compound; space group; case; method; remark; result
H12CuSnN2O6; P-1, no. 2; +3% (100) biaxial strain, out-of-plane dimension fixed; PET-OMat-S+D3(BJ) (machine-learned potential); -; "strain energy per atom 3.522 meV atom⁻¹; direction-averaged in-plane stress σip (positive for tension) 2.162 GPa"
ordered MoSe0.5Te1.5; -; atomically thin sheet, uniaxial strain of -0.5% parallel to the shortest primitive vector; r2SCAN meta-GGA; doubtful; EA 4.03 eV